SnS-type Janus monolayer SnGeTe2 having Ge–Te atoms on the top face and Sn–Te atoms on the bottom face, polar initial guess, then relaxed by r2SCAN (remark: not checked against measurements; another form is lower than the polar one) => effective charge from the dipole moment per metal atom divided by its polar displacement 5.7 e
reactant complex of the gas-phase abstraction Al(CH3CH(CH3)O)(CH3)2 + F → Al(CH3C(CH3)O)(CH3)2 + HF, 2S+1 = 2 by ωB97X-D3(BJ) => ΔS with respect to the free reactants at 298 K and 1 bar -122.3 J/(mol K), additional inter-reactant Al–F bond distance 1.67 angstrom, bond order (Mayer) of the additional Al···F bonding interaction between the reactants 1.04, sum of Hirshfeld charges on the atoms of the first reactant 0.32 e, sum of atomic spin populations over the first reactant 0.98